Calculated properties

1. In$_{2}$Sb$_{2}$SeTe$_{5}$ (space group Cm), neutral Te antisite on the In site (Te$_{\mathrm{In}}$) (6-fold site), 30-atom supercell, referenced to the pure elements: rVV10 defect formation energy 0.8 eV
2. AgPd$_{4}$Sn (space group R3): r2SCAN meta-GGA energy of formation -0.3 eV per atom
3. Ag$_{5}$Cu (space group P4/mmm): PET-OMat-S (machine-learned potential) shear modulus (Hill average) 21.29 GPa, Young's modulus (Hill average) 59.31 GPa, elastic constant C11 127.2 GPa, elastic constant C12 59.91 GPa, elastic constant C13 88.43 GPa, elastic constant C33 100.4 GPa
4. B$_{2}$FeNb$_{2}$ (space group P4/mbm), neutral B vacancy (V$_{\mathrm{B}}$), calculated in a cell of 30 atoms: r2SCAN meta-GGA density of states within about 0.4 eV of the Fermi level 0.423 states/eV per atom, spin polarisation near the Fermi level 7.69 %, net spin moment of the cell 11.41 μB, largest spin moment on one atom 2.359 μB
5. AgIn$_{3}$Sb$_{2}$Te$_{2}$ (space group P-4m2), neutral Sb vacancy (V$_{\mathrm{Sb}}$), 32-atom supercell, referenced to the pure elements: GGA-PBEsol defect formation energy 2.1 eV
6. Cd$_{2}$P$_{4}$SiSn (space group I-4), (100) surface plane, 14.4 Å slab: r2SCAN meta-GGA ionization potential 5.1 eV
7. ScPt5Zn4 (space group P4/mmm), (110) surface, 8.2 Å film: r²SCAN+SOC (remark: doubtful: it includes the strain energy of another functional's geometry) surface energy 1.6 J/m²
8. Nb4N5 (space group I4/m), (100) surface, 10.2 Å film: HSE06 hybrid DFT work function 3.0 eV
9. Cd$_{8}$Se$_{5}$Te$_{3}$ (space group Pm), Sb atom occupying a Se lattice site (Sb$_{\mathrm{Se}}$) (site 1 of 5), 1 of 10 replaced: DFT-LDA calculated gap between filled and empty levels 0.000 eV
10. NbW4Mo (space group P3m1), (11-20) surface, 6.7 Å film: GGA-PBEsol work function 4.8 eV
11. Co$_{2}$FePt (space group I-4m2), (100) surface plane, 7.2 Å slab: BEEF-vdW (remark: doubtful: it includes the strain energy of another functional's geometry) surface energy 2.3 J/m²
12. CdHg2SeTe2 (space group Imm2), (100) surface, 9.0 Å film: r2SCAN meta-GGA surface energy 0.2 J/m²
13. Rh$_{3}$Ru (space group Pm-3m): r2SCAN meta-GGA energy of formation 0.0 eV per atom
14. Y2ScAs2 (space group P4/mbm), Sb substituting for As, 1 in 12: r²SCAN+SOC density of states within about 0.4 eV of the Fermi level 0.685 states/eV per atom
15. U4ReOsAl6 (space group P-3m1): PBEsol+SOC density of states within about 0.4 eV of the Fermi level 1.746 states/eV per atom, largest spin moment on one atom 1.610 μB, largest orbital moment on one atom, in size 1.102 μB
16. CuTaZn$_{2}$ (space group Cmmm): GGA-PBEsol elastic Debye temperature 340.0 K